Calculated properties

We ran HSE06+D3(BJ)//r2SCAN+rVV10 on a supported Co_2 cluster on bare α-MoO3(010) (without surface reaction) (remark: the same calculation in r2SCAN+rVV10 missed its lab check; may include a change of the surface itself; an atom lies within the surface; the flat form isn't level) and found that its flat-lying to heaped or upright conversion energy is -0.12 eV. When a 3-atom Zn cluster on Ru(0001), with a full layer of H in fcc hollows (unreacted with the surface) is calculated with DFT-PBEsol (remark: the same calculation in r2SCAN+rVV10 missed its lab check), the flat-lying to heaped or upright conversion energy is 0.62 eV. We ran DFT-PBEsol on the Zn_5 cluster on a 1T-PtSe2 monolayer (without surface reaction) (remark: the same calculation in r2SCAN+rVV10 missed its lab check; the flat form isn't level) and found that its flat-lying to heaped or upright conversion energy is 0.17 eV. When a 6-atom Nb cluster on graphene (unreacted with the surface) is calculated with r2SCAN+rVV10 (remark: this method missed its lab check), the flat-lying to heaped or upright conversion energy is -2.40 eV.